[r²SCAN+D3(BJ)-ATM] Ba2Sr2AsBiO (#44): volume = 32.4 Å³/atom